MS-B86bl predicts that Nb<sub>2</sub>PdPtGe<sub>2</sub> [Pmc2<sub>1</sub>] has a formation energy of -0.63 eV atom⁻¹.
DFT (LDA) predicts that Fe2Ga2S5 [P63/mmc] (remark: not the ground state) has a calculated band gap E<sub>g</sub> of 0.00 eV.
DFT-PBEsol predicts that Y3In3ZrTe8 [R-3m] has a G<sub>H</sub> of 21.86 GPa, a Young's modulus (Voigt–Reuss–Hill average) of 52.00 GPa, a second-order elastic constant C<sub>11</sub> of 57.13 GPa, a second-order elastic constant C<sub>12</sub> of 12.07 GPa and a second-order elastic constant C<sub>13</sub> of 15.72 GPa.
DFT-PBEsol gives Hf<sub>2</sub>AlGe<sub>4</sub> [P-4m2] a second-order elastic constant C<sub>33</sub> of 149.6 GPa, a second-order elastic constant C<sub>44</sub> of 72.04 GPa and an isotropic Poisson ratio (VRH) of 0.261.
DFT-PBEsol gives the (110) surface of InGaSb2 [I-42d] (8.9 Å film) an electron affinity (EA) of 3.96 eV.
LDA+U predicts that CsErS<sub>2</sub> [R-3m] has a largest on-site spin moment of 2.915 μB.
DFT-PBEsol predicts that Zr<sub>2</sub>Pt<sub>3</sub>Si<sub>4</sub> [P2<sub>1</sub>/c] has a N(E) within ~0.4 eV of E<sub>F</sub> of 0.355 states/eV per atom.
DFT-r2SCAN predicts that the neutral V<sub>Fe</sub> defect in Sc<sub>3</sub>FeC<sub>3</sub> [Cmcm] (28 atoms per supercell) (remark: doubtful) has a N(E) within ~0.4 eV of E<sub>F</sub> of 0.403 states/eV per atom, a spin polarization ratio near the Fermi energy of 16.52 %, a total spin moment m<sub>s</sub> of the cell of 3.506 μB and a largest on-site spin moment of 1.401 μB.